{"formula": "C on Si's site with added H near the interface of Si3N4 on Si(001)", "case": "3.8 Å into the Si from interface 1", "xc": "HSE06", "remark": "one site in one model; not checked against measurements", "binding energy Eb (> 0 if bound) with respect to the H interstitial 8.5 Å deep in Si, for EF at the Si VBM [eV]": 1.84, "binding energy Eb vs. H_i located 8.5 Å into the Si (EF at mid-gap of Si, positive = bound) [eV]": 1.84, "hydrogen binding energy relative to its interstitial position 8.5 Å into the silicon (Fermi energy at the conduction-band minimum of Si, positive if favourable) [eV]": 1.31}